Calculations on a Cu substitutional on Al (Cu_Al) in Al₃InAs₄ [No. 215] (an ordered alloy) with r2SCAN with HSE06 band edges + a polaron self-interaction correction (remark: less sure for a partly filled d or f shell; may be too deep; this method missed its lab check) yield a charge-state transition level (−1/−2) referenced to the VBM of 1.19 eV and a charge-state transition level (−1/−2) under the CBM of 0.96 eV.
Calculations on a Li substitutional on Al (Li_Al) in alpha-Al₂O₃ [No. 167] (net spin 2 μB at charge +2 and 1 μB at charge +1) with DD-r2SCAN yield a charge-state transition level (+2/+1) referenced to the VBM of 1.30 eV and a charge-state transition level (+2/+1) under the CBM of 8.85 eV.